Q: What does B2GP-PLYP-D3(BJ)//ωB97X-D3(BJ) give for Br atom elimination from B2Br4 upon gas-phase electron capture to leave the BBr2BBr⁻ anion (parent molecule: diboron tetrabromide) (remark: not checked against measurements; a ground state's spin is unsure)?
A: The thermochemical onset at 0 K is 2.20 eV.

Task: estimate the r²SCAN+rVV10 result for AlN(10-10), with one F on each top Al and one H on each top N, after adsorbing 2.2 HF per nm² (cell area 0.93 nm²) (remark: a rebuilt layer, which a real surface needn't reach).
Answer: ⟨q_Bader⟩ before modification, surface N sites taking up 1 added H -2.50 e, post-modification mean Bader charge of surface N bound to 1 added H -2.09 e, dbb(N–Al), mean over intact back bonds, before modification, surface N bonded to 1 added H 1.881 Å and mean N–Al back-bond length after modification, intact back bonds of surface N bonded to 1 added H 1.887 Å

Task: estimate the HSE06 on r²SCAN geometries result for F-43m 3C-SiC with As impurities filling 3.12% of the C sites (N_As = 1.5×10²¹ cm⁻³) (neutral dopants arranged periodically, fixed undoped r2SCAN cell, without spin-orbit interaction) (remark: this method missed its lab check).
Answer: calculated ΔEg (undoped host, same electron density, jellium background) -0.052 eV, m*e,opt of the undoped host at matched carrier density with jellium compensation 0.358 mₑ and unscreened plasma energy ħω_p of the undoped host at the same electron density in jellium 2.41 eV

Q: What does DFT (r2SCAN) give for the N_O defect in a-In-Zn-O (In/Zn = 1/3) (averaged over sites) (remark: a learned potential made the glass; not checked against measurements, and a related check on crystals missed; a single hole may be bound too weakly)?
A: The effective two-electron correlation energy (U_eff) is 0.24 eV.

Q: What does optB88-vdW//rev-vdW-DF2 give for the reaction BH2N(C(CH3)(NCH3))(CH3)* → Me-amd* + BH2* on Cu(111) (Me-amd: N,N'-dimethylacetamidinate) (remark: the same calculation in rev-vdW-DF2 missed its lab check)?
A: The Ea from the adsorbed reactant is 1.11 eV and the transition-state energy referenced to the vapor-phase reactant is -0.09 eV.

Task: estimate the PBEsol + Boltzmann transport with a constant mean free path result for tetragonal LaGa6 (P4/nbm, tetragonal) (r2SCAN lattice parameters and atomic positions) (remark: not checked against measurements).
Answer: transverse ordinary magnetoresistance Δρ/ρ0 (three-axis mean, B × mean free path = 100 T·nm) 4.1 %, transverse ordinary magnetoresistance Δρ/ρ0 (three-axis mean, B × mean free path = 1000 T·nm) 99 %, orbital Δρ∥/ρ0 averaged over three axes at Bℓ = 100 T·nm 0.52 % and orbital Δρ∥/ρ0 averaged over three axes at Bℓ = 1000 T·nm 7.2 %

Task: estimate the r²SCAN+rVV10 result for the band of the scissor of CH2 bonded to C and N (mixed with the antisymmetric deformation of CH3 bonded to C; antisymmetric deformation of CH3 bonded to N; 3 modes per cell) at the reacting site after the step O-H* + Hf(NEtMe)4 → O-Hf(NEtMe)3* + HNEtMe on Ge(100)-(2×1) with 0.5 ML OH and 0.5 ML H (one of each on every dimer, OH all on one side of the row) (simulation cell of 1.3 nm²) (remark: not checked against measurements; this method's intensities are noisy on Si and Ge, and weak ones by twofold or more; the product may have lower forms).
Answer: IIR per cell (E ⊥ surface) 0.7 km/mol

Q: What does HSE06-D3(BJ)//r²SCAN+rVV10 give for the reaction PH3(g) → PH2* + H* (dissociative adsorption) at the two atoms of one dimer (bare Si and bare Si) on clean Si(001)-2×1 with one Ga atom just underneath the site (surface supercell of 2.36 nm²) (remark: not checked against measurements; the adsorbed state is at another site)?
A: The E_ads before reaction (negative = bound) is -1.43 eV.

Q: What does transition-state theory on ωB97M-V//r²SCAN+rVV10 give for GeCl4 adsorbed on dimerized Si(100)-(2×1) surface saturated with one H atom per dimer atom (supercell area of 1.18 nm²) (remark: not checked against measurements)?
A: The 150 °C rate constant for desorption as the intact molecule, as log10(k/s⁻¹) is 11.9 and the 250 °C rate constant for desorption as the intact molecule, as log10(k/s⁻¹) is 12.7.

Task: estimate the r²SCAN+rVV10 result for one CH4 molecule in phosphosilicate glass (P/Si molar ratio 0.125, simulated as Si32P4O74) (most favorable site in one cell, center to nearest glass atom 3.27 Å before insertion, shortest contact after insertion 2.67 Å for H–O, no thermal motion) (remark: the glass is a bond-switching model).
Answer: q_Bader(molecule) 0.00 e, maximum intramolecular bond distance 1.092 Å, displacement of the most displaced atom of the amorphous host 0.05 Å and E_strain (glass) 0.01 eV

Q: What does ωB97M-V/SMD//B3LYP-D4 with 12 explicit outer waters give for the aqueous half-reaction [SbOF2(OH)3]²⁻ + 2 H⁺ + 2 e⁻ ⇌ [SbF2(OH)3]²⁻ + H2O (remark: the method's mean absolute error on like measurements is 0.19 V; a species often fell apart among outer waters)?
A: The E° vs SHE is 0.50 V.

Task: estimate the DFT (r2SCAN) result for a Zn atom (neighbours O at 1.92, 1.96 and 1.97 Å; H at 1.78 Å; nearest metal Ga at 2.97 Å; 1.78 Å from the defect) at an O vacancy holding one H (charge +1; as H on metal; the missing O was bonded to 2 In and 2 Zn; nearest metals Zn at 2.0 Å, Zn at 2.0 Å, In at 2.1 Å, Zn at 3.2 Å and Ga at 3.3 Å) in non-crystalline InGaZnO4 formed by cooling at 270 kelvin per picosecond (remark: such values missed their lab check; a learned potential made the glass; includes a lasting rearrangement of the glass).
Answer: ⁶⁷Zn quadrupole coupling constant (C_Q) -13.5 MHz and EFG asymmetry parameter η 0.61